B(OH)2–OB(OH)2 + H2O (aqueous B–O cleavage, B2O3 cluster model) (3 further explicit waters, in pure water, associative path) was studied in ωB97M-V/SMD//B3LYP-D4 (remark: this method missed its lab check), where its electronic energy of the third intermediate relative to the separated reactants (adduct) equals -1.6 kJ/mol, its electronic energy of the fourth transition state relative to the separated reactants (B-O breaks) equals -1.7 kJ/mol and its electronic energy of the product complex relative to the separated reactants equals -39.9 kJ/mol.
Within PBEsol ΔSCF on r2SCAN+rVV10 geometries, an N atom (in C8H25N4Zr; bonded to H, 2 C and Zr) of reacted Zr(NMe2)4 (turned into C8H25N4Zr (with H from the slab, on Ga and O)) on amorphous InGaZnO4 with 6.9 OH groups/nm² (coverage 0.86 per nm²) (remark: not checked against measurements; one small patch, and a learned potential made the glass; the surface is metastable, as it has a lower form; other products may be lower) is found to have a core-level N 1s binding-energy shift (relative to N bonded to 2 C and Zr in gaseous Zr(NMe2)4) of 1.83 eV.
The reaction AlMe2(OiPr) → AlMe(OiPr)* + Me* (AlMe2(OiPr) = isopropoxodimethylaluminium) on Cu native-oxide surrogate, Cu2O(100) with 5.6 bridging OH per square nanometer (1.43 nm² cell, gas at 10 Pa) was studied in transition-state theory on r2SCAN+rVV10 (remark: this method missed its lab check on sticking probabilities; includes a rearrangement of the surface; with estimated vibrations), where its log10 of the prefactor of the reaction from the adsorbed state in s⁻¹ (250 °C) equals 13.5 and its log10 of the rate constant of the reaction from the adsorbed state in s⁻¹ (250 °C) equals 3.5.
Co adatom on free-standing 1L 1H-MoSe2 with a MoSe6 nanopore (one Mo and all six Se bonded to it absent) (where it lands, in a periodic sheet of 74 atoms) was studied in r2SCAN+rVV10, where its highest filled level relative to the vacuum (on the atom's side) equals -5.26 eV and its lowest empty level relative to the vacuum (on the atom's side) equals -4.88 eV.
Within r2SCAN + Landauer transport, the bcc W(110) / Si-terminated fluorite CoSi2(111) junction (listed from the bottom up, matched at 12:7 surface cells, strained by up to 1.4%, each crystal's close-packed rows turned from the last one's by 24°) (remark: this method missed its lab check on sharp joins of pure metals; an idealized interface) is found to have a specific resistance of 2.31 fΩ m², a mean electron reflection probability (incident from the lower W) of 64.8 %, a mean electron reflection probability (incident from the upper CoSi2) of 65.6 % and a Landauer conductance per area of 0.2823 ×10¹⁵ S/m².
Within transition-state theory on HSE06-D3(BJ)//r2SCAN+rVV10, tetrakis(dimethylamido)molybdenum adsorbed on amorphous Al2O3 with 7.2 OH/nm² (1.11 nm² cell, gas at 10 Pa) (remark: not checked against measurements; a lower, reacted state exists; a structure isn't fully relaxed; one patch of a glass that a learned potential made; the slab has a lower form) is found to have a log10 of the equilibrium fractional coverage by the intact molecule, ignoring reactions (250 °C) of -5.8.
Within rev-vdW-DF2, an adlayer of MeCp on Hf/N-terminated HfN(100) (1.03 nm² cell) is found to have a work function (1.0 per nm²) of 2.96 eV, a mean Bader charge per adsorbate (1.0 per nm²) of -0.69 e, a work function (1.9 per nm²) of 3.07 eV and a mean Bader charge per adsorbate (1.9 per nm²) of -0.68 e.
A Ga atom (bonded to 3 O at 1.84 to 1.94 Å and 1 N at 1.86 Å; bonded to the added N; 0.2 Å into the amorphous HfO2 from the interface) at an O vacancy with 2 N in place of 2 O beside it (charge +2; 0.8 Å into the amorphous InGaZn4O7 from the interface) in a stack of amorphous HfO2 on amorphous InGaZn4O7 was studied in PBEsol ΔSCF on HSE06 geometries (remark: atoms' shifts narrowly missed their lab check; one small model of the interface; includes a wider rearrangement of the stack; atoms move off their sites), where its core-level Ga 2p binding-energy shift (relative to the same atom without the defect) equals 0.08 eV, its initial-state part of the Ga 2p shift (relative to the same atom without the defect) equals 0.37 eV and its final-state (screening) part of the Ga 2p shift (relative to the same atom without the defect) equals -0.29 eV.
C at the coherent interface of Ir(111) with Ru(0001) (one solute atom per 0.77 nm², matched at 1:1 surface cells, rotated by 0°, Ru strained by 0.5% and 0.5%) was studied in r2SCAN (remark: not checked against measurements; an idealized interface, with no sites tried inside the Ru; the conductor would break within itself first), where its free-surface segregation energy from an interstitial site in bulk Ir (negative if bound) (solute on the Ru fracture surface) equals -2.74 eV.
Within optB88-vdW//rev-vdW-DF2, atomic O adlayer on Si-terminated Mo5Si3(110) (1.01 nm² cell) (remark: not checked against measurements; the surface itself rearranges) is found to have a mean formation energy per adsorbate (19.9 per nm², against O2(g)) of -3.50 eV.
A Ga atom (bonded to 4 O; 3.95 Å from the defect) at an O vacancy (charge +2; the missing O was bonded to 1 Ga and 3 Zn; nearest metals Zn at 2.1 Å, Ga at 2.3 Å, Zn at 2.5 Å, Zn at 2.6 Å and Zn at 3.1 Å) in amorphous 1:3:6 indium-gallium-zinc oxide was studied in LAK on r2SCAN geometries (remark: such values missed their lab check; a learned potential made the glass; includes a lasting rearrangement of the glass), where its quadrupole coupling C_Q of ⁷¹Ga equals -11.4 MHz.
Within ωB97M-V/SMD//B3LYP-D4 with no outer waters, [V(NH3)(H2O)5]3+ in water (octahedral, triplet) is found to have a Wiberg bond order from V to ammonia of 0.43, a lowest Wiberg bond order from V to water of 0.33 and a highest Wiberg bond order from V to water of 0.41.
Within CCSD(T)//ωB97X-D3(BJ), the gas-phase EI fragmentation FeI3 + e⁻ → [FeI2]⁺ + I + 2e⁻ (remark: not checked against measurements; some of this molecule's thresholds have a large triples correction; includes a large, rough spin-orbit shift; a ground state's spin is unsure) is found to have a thermochemical threshold energy at 0 K of 10.48 eV.
Reacted Si(OEt)4 (split into C6H15O3Si (on Ir and O) and C2H5O (on Ir)) on Ir(111) with one fcc-bound O atom per four top-layer Ir atoms (2×2 periodicity) (coverage 0.98 per nm²) was studied in r2SCAN on r2SCAN+rVV10 geometries (remark: other products may be lower), where its work function with the adsorbate equals 4.47 eV.
Within rev-vdW-DF2, single Pt atom on freestanding 1H-TaS2 monolayer with one S vacancy in the top S layer (remark: not checked against measurements; from below, a trap on the path costs more to leave) is found to have a barrier to pass through the sheet from where it lands (from above) of 2.92 eV and a barrier to pass through the sheet from where it lands (from below) of 1.20 eV.
CH3CCHCCH2(ads) → CH3CCHCCH(ads) + H(ads) on IrAl(110) with mixed Al/Ir termination was studied in rev-vdW-DF2 (remark: not checked against measurements), where its reaction energy (each species adsorbed separately) equals -0.34 eV.
tetragonal (P42/nmc) ZrO2 with uncompensated vacancies on 4.69% of the O sites (stress-free, Zr32O61 cell) was studied in LDA (remark: the same calculation in r2SCAN+rVV10 missed its lab check), where its mean static permittivity (at fixed strain) equals 40.7, its lowest principal static permittivity (at fixed strain) equals 20.9, its middle principal static permittivity (at fixed strain) equals 49.8 and its highest principal static permittivity (at fixed strain) equals 51.5.
Mo(CO)6/Si(110):H, with each top-layer Si bonded to a single H (coverage 0.80 per nm², intact) was studied in RPBE-D3//r2SCAN+rVV10 (remark: not checked against measurements), where its adsorption energy (negative if bound) equals -0.33 eV.
Within r2SCAN, L12 Al3Lu(111) under a thin melt-quenched Al2O3 layer (layer of 50 atoms per nm², mean of 2 samples, 120 Å² surface cell) (remark: a learned potential made the layer) is found to have a mean Al-Al bond length between added atoms and the substrate of 2.75 Å, a mean Al-O bond length between added atoms and the substrate of 1.89 Å, a mean Lu-Al bond length between added atoms and the substrate of 3.09 Å and a mean Lu-O bond length between added atoms and the substrate of 2.23 Å.
an unsupported 8-cation-layer ZrO2 (110) slab cleaved from the monoclinic P21/c phase (with 2 H2O taken up on each face per 39 Å² cell) was studied in r2SCAN on r2SCAN+rVV10 geometries (remark: the same calculation in r2SCAN+rVV10 missed its lab check), where its surface energy (mean of both faces, relative to the crystal and free H2O at 0 K) equals 0.2 J/m² and its energy change from the bare film (per H2O taken up, negative if favorable) equals -1.587 eV.
Within rev-vdW-DF2 on r2SCAN+rVV10 geometries, one Au atom on free-standing monolayer 1H-WS2 with one W vacancy (remark: not checked against measurements; may not be converged; leaving the opening costs more) is found to have a barrier to pass through the sheet from where it lands of 0.21 eV.
Within rev-vdW-DF2 on r2SCAN+rVV10 geometries, one Ne atom in glassy HfSiO4 (at one cell's bottleneck, in a ring of 2 Hf, 3 Si and 5 O atoms, centred 2.26 Å from the nearest atom of the undisturbed glass, closest contact Ne to O 2.47 Å) (remark: not checked against measurements; a learned potential made the glass; the top is approximate, as no saddle converged) is found to have a barrier to permeation (highest point of the easiest path through the glass, relative to the free gas) of 0.60 eV and a barrier to diffusion (highest point of the easiest path through the glass, relative to the lowest site) of 0.72 eV.
orthorhombic Pca2_1 ZrO2 with Ga and Sc on 3.12% and 3.12% of the cation sites and compensating V_O on 1.56% of the O sites (stress-free, one quasi-random Zr30GaScO63 cell, single domain, axis 1 the long one and 3 along the polarization as counted from fluorite) was studied in LDA (remark: not checked against measurements), where its piezoelectric constant e33 equals -1.45 C/m², its piezoelectric constant e31 equals -0.66 C/m², its piezoelectric constant e32 equals -1.55 C/m², its piezoelectric constant e15 equals -0.11 C/m² and its piezoelectric constant e24 equals 0.84 C/m².
Within ωB97M-V/SMD//B3LYP-D4, the second intermediate in the aqueous cleavage of the Si-N bond of Si(NH2)3-N(CH3)SiH3 (a cluster model of SiCN) by water (3 further explicit waters, in pure water, associative path; at this point: adduct) is found to have a Si-N Wiberg bond order (bond to the leaving group) of 0.40, an intrinsic atomic orbital charge on the central Si of 1.72 e, an intrinsic atomic orbital charge on the leaving N of -0.79 e and a Si-O Wiberg bond order (new bond) of 0.69.